First-principles data

HSE06 on r²SCAN geometries predicts that an O atom (bonded to 2 In, 1 Ga and 1 Zn; to 3 In and 1 Zn without the defect; 2.10 Å from the defect) at an O vacancy (charge +2; the missing O was bonded to 1 Ga and 2 Zn; nearest metals Zn at 2.0 Å, Ga at 2.1 Å, Zn at 2.3 Å, In at 3.5 Å and Ga at 3.6 Å) in amorphous oxide with a metal composition of In:Ga:Zn = 4:2:3 (remark: such values missed their lab check; a learned potential made the glass) has a C_Q(¹⁷O) of 3.25 MHz.

DFT-r2SCAN gives an aluminum substitutional on gallium (Al_Ga) in zinc blende gallium arsenide a Bader charge of the Al atom in charge state 0 of 2.10 e.

r²SCAN+rVV10 gives the etch step (*O)3Ti(OH) + HF(g) → (*O)3TiF + H2O(g) (HF replacing OH; Ti in place of the reacting Si atom) on α-cristobalite SiO2(101) at a single-silanol coverage of 4.9 groups/nm² (1.63 nm² supercell) (remark: the saddle covers only a later part of the step) a zero-point correction to the activation barrier (from the start of the path) of -0.03 eV and a vibrational zero-point correction to the saddle-point energy relative to the infinitely separated reactants of 0.12 eV.

r²SCAN+rVV10 predicts that the reaction Si2H6(g) + H* → SiH3* + SiH4(g) (exchange with a surface group; the molecule's Si atom gives one of its own H atoms to the leaving group, and takes the surface's) at a surface Si atom at a step's edge on H-passivated Si(001)-(2×1) with nonrebonded SB step edges (surface cell area 4.73 nm²) has a d(Si–Si) at the TS (bond formed) of 3.06 Å, a TS bond distance Si-H, shorter of the two bonds formed in the reaction of 1.56 Å, a TS bond distance Si-H, longer of the two bonds formed in the reaction of 2.21 Å, a TS bond length of the Si–Si bond that is cleaved of 2.61 Å, a transition-state interatomic distance of the Si–H bond broken in the reaction, smaller of two values of 1.52 Å and a TS bond length of the longer of the two Si–H bonds that are cleaved of 1.82 Å.

DFT-r2SCAN predicts that cubic nickel monoaluminide (Pm-3m, cubic) (sheared along [-1-11] on (112), cell otherwise free to relax) has a separation of the neighboring nickel atoms pulled apart most when sheared to 0% strain of 2.860 Å, a separation of the neighboring nickel atoms pulled apart most when sheared to 1.4% strain of 2.885 Å, a separation of the neighboring nickel atoms pulled apart most when sheared to 3.5% strain of 2.924 Å, a separation of the neighboring nickel atoms pulled apart most when sheared to 7% strain of 2.989 Å, a separation of the neighboring nickel atoms pulled apart most when sheared to 10.5% strain of 3.056 Å and a separation of the neighboring nickel atoms pulled apart most when sheared to 14% strain of 3.124 Å.

ωB97M-V/SMD//B3LYP-D4 predicts that the aqueous cleavage of the Si-O bond of Si(OSiH3)2(CH3)-OSiH3 (a cluster model of a low-k organosilicate) by HF with H3O⁺ (3 further explicit waters, etchant at 1 mol/L, its parts already together, direct path with no adduct) (remark: this method missed its lab check) has a reactant complex (RC) electronic energy relative to infinitely separated reactants of -31.6 kJ mol⁻¹, an electronic energy of the transition state relative to the separated reactants (Si-F forms, Si-O breaks and 3 H transfers) of 9.2 kJ/mol and an Eel(product complex) − Eel(separated reactants) of -51.9 kJ mol⁻¹.

binary-encounter-Bethe (BEB) theory on Hartree-Fock orbitals with an ωB97M-V threshold predicts that gaseous BHBr (name: bromohydridoboron) (remark: not checked against measurements) has a 10 eV total electron ionisation (EI) cross-section of 0.187 Å², a 12 eV total electron ionisation (EI) cross-section of 0.433 Å², a 15 eV total electron ionisation (EI) cross-section of 1.35 Å², a 20 eV total electron ionisation (EI) cross-section of 2.96 Å², a 30 eV total electron ionisation (EI) cross-section of 4.96 Å² and a 50 eV total electron ionisation (EI) cross-section of 6.30 Å².

r²SCAN-D4//ωB97X-D3(BJ) predicts that the dissociation of an isolated SnH3Cl molecule into SnH3 and Cl⁻ upon capture of a free electron (remark: not checked against measurements) has an Eth (thermochemical, 0 K) of 0.34 eV.